First-principles data

| formula | system | method | remark | result |
|---|---|---|---|---|
| a-HfO2 with OH coverage of 6.7 nm⁻² | C atom (in C6H16HfN2; bonded to 3 H and C; one of 2 alike) of the adsorbed product of the step O-H* + O-Hf(NEtMe)3* → (O)2Hf(NEtMe)2* + HNEtMe (earlier: Hf(NEtMe)4 binds at O-H and loses NEtMe as HNEtMe), surface coverage 0.84 nm⁻² | r2SCAN ΔSCF on r2SCAN+rVV10 geometries | not checked against measurements; one small patch, and a learned potential made the glass; the product may have lower forms | C 1s XPS chemical shift with respect to C bonded to 3 H and one C in gaseous tetrakis(ethylmethylamido)hafnium -0.84 eV; C 1s initial-state shift with respect to C bound to 3 H and C in the gas-phase Hf(NEtMe)4 molecule -0.13 eV; screening contribution to the C 1s CLS relative to gas-phase TEMAHf (C bonded to 3 H and C) -0.71 eV |
| α-cristobalite SiO2(101) surface with 4.9 single silanol groups per nm² | C atom (in C6H16NSi; bonded to 3 H and Si; one of 2 alike) of the adsorbed product of the step O-H* + SiMe3(NEt2) → O-SiMe2(NEt2)* + CH4, surface coverage 0.61 nm⁻² | HSE06 ΔSCF on r2SCAN+rVV10 geometries | not checked against measurements; the product may have lower forms | core-level C 1s binding-energy shift (relative to C bonded to 3 H and Si in gaseous SiMe3(NEt2)) 0.38 eV |